DFT results

Q: What does PBEsol (partly with r²SCAN force constants) + T-matrix and Boltzmann transport give for Ta(In) in rhombohedral zinc indium gallium oxide (ZnInGaO4) (R3m) (ordered model, q = +2, n_def = 1×10²⁰ cm⁻³, T = 300 K, BTE-RTA without phonon-carrier scattering) (remark: the same calculation in r2SCAN missed its lab check on dopants that give free carriers; the defect's scattering is probably a little low; the real, disordered material conducts heat much less well)?
A: The phonon mean free path (MFP) at which cumulative κ reaches 50% of the total is 230 nm.